First-principles data

When LiNiVO4 (spinel, Fd-3m) is measured, the density is 4.328 g/cm³ (X-ray density). LiNiVO4 in P4122 was studied in r2SCAN+rVV10, where its theoretical density equals 4.45 g/cm³, its formation energy with respect to competing phases equals -15 meV per atom and its energy of cohesion equals 5.50 eV per atom. The S vacancy (VS) in AgBCd2S4 in I-42m was studied in the study of a defect in DD-RSH-CAM (with r2SCAN's lattice and size correction), where its depth of the defect donor level below the conduction band edge (DD-RSH-CAM functional) equals 1.64 eV and its DD-RSH-CAM energy separation between the deepest anion vacancy level and the nearer band edge equals 1.09 eV. Cu2HfO3 in Cm was studied in HSE06, where its computed minimum direct energy gap equals 3.14 eV, its computed fundamental gap including spin–orbit effects equals 3.10 eV, its theoretical density equals 7.18 g/cm³ and its formation energy with respect to competing phases equals 70 meV per atom. Al16Cu12NaO48Th2Tl in Cmmm was studied in r2SCAN, where its theoretical density equals 6.05 g/cm³, its formation energy with respect to competing phases equals 22 meV per atom and its energy of cohesion equals 5.44 eV per atom. Within the study of doping limits (r2SCAN, against HSE06's band edges), Al17H3P18 in Cm is found to have a depth of the n-type pinning level below the bottom of the conduction band of 0.33 eV, a p-type Fermi-level pinning energy above the valence-band maximum of 1.34 eV and a doping limit (lesser of n-type and p-type) of 0.33 eV. Al3Si6Y5Zr in Cmmm was studied in r2SCAN, where its formation energy equals -0.74 eV per atom. O14Tl3V5 in P31m was studied in r2SCAN+U+rVV10, where its magnetic moment per atom equals 0.00 μB per atom. Within r2SCAN+rVV10, dolomite-type B2O6SnSr is found to have a formation energy of -2.67 eV per atom. Al3Ba4FN2O17SiSr4Y4 in Cm was studied in r2SCAN, where its magnetic moment per atom equals 0.00 μB per atom. In the lab, O4SrW (tetragonal, I41/a) shows a density of 6.372 g/cm³ (X-ray). Within r2SCAN, O4SrW in P2_1/c is found to have a theoretical density of 5.92 g/cm³, a formation energy with respect to competing phases of 65 meV per atom and an energy of cohesion of 6.35 eV per atom. BeHgO2 in I-4m2 was studied in r2SCAN+rVV10, where its formation energy equals -1.47 eV per atom. KS4SiY in P2_1 was studied in HSE06, where its computed minimum direct energy gap equals 3.88 eV and its computed fundamental gap including spin–orbit effects equals 3.81 eV. Within r2SCAN, Ac2S7Si2 in P2_1/c is found to have an elastic shear modulus of 22 GPa and a Young modulus of 58 GPa. In2N in P6_3mc was studied in r2SCAN+rVV10, where its volume per atom equals 17.0 Å^3/atom. Within r2SCAN, the BaN2Si(010) surface in Cmce (remark: on (010), with the saddle 0.07 eV below the gas) is found to have a dissociative adsorption barrier of gas-phase H2 (r2SCAN) of 0 eV. Within r2SCAN, Ba5Nb2O10 in Cmc2_1 is found to have a volume per atom of 17.1 Å^3/atom.